We ran HSE06-D3(BJ)//r²SCAN+rVV10 on the reaction GeH2(g) → GeH2* (addition to dangling bonds; the Ge atom bridges the two sites) at two bonded surface atoms (bare Si and bare Si) on otherwise H-terminated Si(110) (periodic surface cell, 1.25 nm²) (remark: not checked against measurements) and found that its reaction energy from separated reactants to product is -2.86 eV.

When the reaction SiMe3(NMe2) → SiMe3* + NMe2* (opening one of the surface's Si-O bonds; SiMe3(NMe2) = (dimethylamino)trimethylsilane) on amorphous SiO₂ slab bearing 4.1 surface Si-CH₃ groups per nm² (simulation cell cross-section 1.45 nm²) is calculated with rev-vdW-DF2//r²SCAN+rVV10 (remark: not checked against measurements; may include the release of crowding strain; one patch of a glass that a learned potential made; the slab may have a lower form), the reaction energy from the separated reactants to the adsorbed products is 0.89 eV.

When the step from cyclo[C(CCH₃)CHCH(O)CHCH]* and O* (initial state) to cyclo[C(CCH₂)CHCH(O)CHCH]* and OH* (final state) on the Ru(101̄1) facet is calculated with r²SCAN+rVV10//rev-vdW-DF2 (remark: not checked against measurements), the surface reaction energy ΔE, each adsorbate in its own cell is 0.14 eV.

We ran optB88-vdW//r²SCAN+rVV10 on the reaction Ru(tmm)(CO)3 → C7H5O3Ru* + H* (by C-H scission; Ru(tmm)(CO)3 = tricarbonyl(trimethylenemethane)ruthenium) on amorphous WO₃ with 4.1 OH/nm² (model of the native oxide on W) (simulation cell cross-section 1.46 nm²) (remark: not checked against measurements; one patch of a glass that a learned potential made) and found that its reaction energy from the separated reactants to the adsorbed products is 0.70 eV.